First-principles data

PBEsol gives a (001) slab of monoclinic Fe2 Mn1 Ni3 (#10) (12.2 Å thin film) a net spin moment of 1.67 μB per atom. PBE predicts that the neutral tellurium vacancy (next to 2 Bi and 1 Sb) in a sheet of Bi1 Sb1 Se1 Te2 (20-atom host supercell) (remark: doubtful) has an ionization potential of 4.88 eV. MACE-MPA-0 (machine-learned potential) gives a (110) slab of cubic Cu4 O1 Se1 (#215) (13.2 Å thin film) a γ_surf of 0.21 J/m^2. r2SCAN predicts that a (010) slab of orthorhombic Ge1 Mo1 Si3 W1 (#38) (9.1 Å thin film) has an electron work function of 4.25 eV. vdW-DF-C09 predicts that magnesium-site indium in monoclinic Cl4 Mg1 Zn1 (#12) (at +1.6% equibiaxial strain parallel to the (100) plane ({0001} in the hexagonal setting), 1 of every 6 replaced) (remark: doubtful: it includes the strain energy of another functional's geometry) has a substitution energy E_sub of 3.59 eV. PET-MAD-S 1.6 (machine-learned potential) gives rhombohedral B6 Ta1 V2 (#166) a shear sound speed (polycrystalline) of 5.409 km s⁻¹ and an elastic Debye temperature θ_D of 875.2 K. PBE predicts that Ga5AlP2As4 (Pm) (remark: doubtful: it includes the strain energy of another functional's geometry) has a ΔH_f of -0.38 eV per atom. PBEsol gives a (0001) slab of trigonal C1 O2 (#152) (6.1 Å thin film) an average nearest-neighbor distance ⟨d_NN⟩ of 1.316 Å, a separation of the film's two opposite outermost atomic planes of 6.070 Å and a minimum interatomic distance of 1.184 Å. LAK gives a (10-10) slab of wurtzite ZnS (10.0 Å thin film) an electron affinity (EA) of 3.37 eV. In experiments on ZnS (zincblende, F-43m), the electron affinity is 3.9 eV. PBE gives the (0001) surface of dhcp La (P63/mmc) (15.2 Å film) an average nearest-neighbor distance ⟨d_NN⟩ of 3.651 Å, a separation of the film's two opposite outermost atomic planes of 11.88 Å and a minimum interatomic distance of 3.629 Å. PBEsol gives a 2D slab of orthorhombic Ge2 S1 Se1 (#26) (4 layers thick) a hole effective mass m_h* harmonically averaged over directions of 0.415 m_0. PBE0@PBE gives monoclinic O6 P2 Zn1 (#15) a calculated band gap of 7.47 eV.